Calculations on AgAu4Sn in C2/m, No. 12 with r2SCAN meta-GGA yield an electrons per atom (filled shells, Sn 5p) of 2.9 and a band centre from the Fermi level (filled shells, Sn 5p) of -4.19 eV.